## (110)-oriented ordered Hf0.5Zr0.5N surface in #123, 9.1 Å film
PBE results
surface energy γ: 1.46 J/m²

## FePCl in #31, neutral Fe self-interstitial, 24-atom cell
PBE results
net spin magnetic moment per cell: 2.001 μB
largest local spin magnetic moment μ_spin: 1.397 μB